Calculated properties

crystal & symmetry & case & theory & remark & result \\
\hline
clean C54-TiSi$_2$(001) & - & reaction Ru(tmm)(CO)3 → Ru(CO)3* + tmm* (Ru(tmm)(CO)3 = tricarbonyl(trimethylenemethane)ruthenium), 1.57 nm² supercell & RPBE//r2SCAN+rVV10 & not checked against measurements; the slab has a lower form & reaction energy with the products still adsorbed, referenced to the separated reactants -1.90 eV \\
the reaction Al(N(CH3)2)(C2H5)* → Al(N(CH3)2)* + C2H5* on Al-terminated γ-TiAl(110) & - & - & harmonic transition-state theory on r2SCAN+rVV10//rev-vdW-DF2 & the same calculation in rev-vdW-DF2 missed its lab check on barriers; the slab's lower magnetic state isn't used & base-10 logarithm of the forward reaction rate constant in s⁻¹ at 200 °C 3.7; base-10 logarithm of the forward reaction rate constant in s⁻¹ at 300 °C 5.5; base-10 logarithm of the forward reaction rate constant in s⁻¹ at 400 °C 6.8; log10 of the backward rate constant in site⁻¹ s⁻¹ at 300 °C and unit coverages 13.1 \\
hexagonal La2O3 & P-3m1 & Ga migration by the interstitial mechanism, path: the lowest for long-range travel within one plane, charge +1 & r2SCAN & a rival form or path lies close; not checked against measurements & activation volume for migration (positive when the barrier increases with pressure) 15.2 Å3; strain derivative of the migration barrier for biaxial strain in the (001) plane (tensile positive) -93 meV/%; minimum strain derivative of the migration barrier over orientations, uniaxial stress along [100] (tensile strain positive) -51 meV/%; maximum strain derivative of the migration barrier over orientations, uniaxial stress along [100] (tensile strain positive) 48 meV/% \\
Si & Fd-3m & interstitial Al at the 90° Shockley partial, Burgers vector 1/6⟨112⟩, line along ⟨110⟩, glide plane (111), core structure: glide set, with the double-period reconstruction, one defect per 15.4 Å of line & dielectric-dependent r2SCAN hybrid on r2SCAN geometries & the same calculation in r2SCAN missed its lab check & dislocation binding energy of the defect with charge +1, positive if attractive 1.12 eV \\
bare TiC(100) & - & reaction BuSH → SBu* + H* (by S-H scission; BuSH = butanethiol), 1.21 nm² cell & optB88-vdW//r2SCAN+rVV10 & not checked against measurements & reaction energy from the separated reactants to the adsorbed products, with the surface annealed -1.55 eV \\
the reaction N2H4* → NH2NH* + H* on Mo(321) & - & - & RPBE//rev-vdW-DF2 & - & energy barrier for the surface reaction from the adsorbed initial state 0.81 eV; apparent activation energy relative to the gas-phase reactant -0.33 eV \\
gaseous ZrCp(NH2)2 & - & name: diamido(cyclopentadienyl)zirconium & ωB97X-D3(BJ) & - & zero-point energy 3.611 eV \\
CoAl & Pm-3m & free-standing 0.84 nm diameter [111] nanowire, 24 atoms per repeat, as Al12Co12 & r2SCAN on rescaled PBEsol geometries & - & largest local magnetic moment on any atom 1.28 μB; algebraically smallest magnetic moment on any atom (largest moment defined as positive) -0.23 μB; Σμ_i over all atoms in the 24-atom cell 9.48 μB \\
amorphous In-Ga oxide (In:Ga = 1:1) & - & O atom (bonded to 4 In; 3.95 Å from the defect) at an O vacancy (charge 0; the missing O was bonded to 2 In and 1 Ga; nearest metals In at 1.6 Å, In at 1.8 Å, Ga at 2.2 Å, Ga at 3.6 Å and Ga at 3.7 Å) & r2SCAN & not checked against measurements; a learned potential made the glass; with the core hole its sign may differ & initial-state contribution to the O 1s binding energy shift from the average over O atoms in the defect-free film -0.15 eV; O 1s BE shift (initial state only, same atom, defective minus pristine) -0.19 eV \\
gaseous Mo(PF3)⁺ & - & cation of: (trifluorophosphine)molybdenum & ωB97M-V//ωB97X-D3(BJ) & - & ground-state multiplicity 6 \\
adsorbate-free Cu(111) & - & F atom (bonded to 3 Cu of the surface) of reacted ClF (split into F (on Cu) and Cl (on Cu)), surface coverage 1.14 nm⁻² & r2SCAN ΔSCF on r2SCAN+rVV10 geometries & not checked against measurements; other products may be lower & F 1s binding energy shift relative to F bonded to Cl in gas-phase ClF (work function of the adsorbate-free surface added) -6.54 eV; initial-state F 1s chemical shift referenced to Cl-bonded F in the free ClF molecule, after adding the surface's pre-adsorption work function -2.44 eV; F 1s core-level shift minus its initial-state part, both relative to F bonded to Cl in gas-phase ClF and with the adsorbate-free surface work function added -4.10 eV \\
gaseous bromine trifluoride (BrF3) & - & F atom (bonded to Br; F-Br 1.74 Å), in the isolated-molecule limit & r2SCAN on r2SCAN+rVV10 geometries & - & Bader atomic charge q(F) in the electronic ground state -0.45 e; Bader charge on core-ionised F, counting the hole's positive charge 0.11 e \\